Computed values

## low-density non-crystalline InGaZnO4 (mass density 5.53 g/cm³), O atom (neighbours Ga at 1.87 Å (which has 4 O), Zn at 2.01 Å (4 O), In at 2.20 Å (5 O); 3.89 Å from the defect) at an O vacancy holding one H (charge -1; as H on metal; the missing O was bonded to 3 In and 1 Ga; nearest metals Ga at 2.0 Å, In at 2.2 Å, In at 2.3 Å, In at 2.7 Å and In at 3.0 Å)
HSE06 ΔSCF on r2SCAN geometries results
remark: not checked against measurements; a learned potential made the glass; metals trap two of the electrons, and in HSE06 such forms are almost never as stable as charge +1; without the cell's charged background, about 0.2 eV higher per unit of positive charge
core-level O 1s binding-energy shift (relative to its element's mean in the defect-free film): -0.16 eV